Simulation summary

Crystal  System  Theory  Remark  ⁸⁹Y principal hyperfine coupling constant (smallest in magnitude) [MHz]  Intermediate-magnitude principal component of A(⁸⁹Y) [MHz]  ⁸⁹Y principal hyperfine coupling constant (largest in magnitude) [MHz]
C-type yttrium(III) oxide  H interstitial, charge 0, spin 1/2, about C3 symmetry, nucleus: Y with 6 O at 2.26 to 2.33 Å and 1 H at 2.44 Å, 2.44 Å from the atom with the most spin, mean of 4 alike  HSE06  this charge is never the stable one; the isotropic part lacks core polarization  7.22  8.14  8.21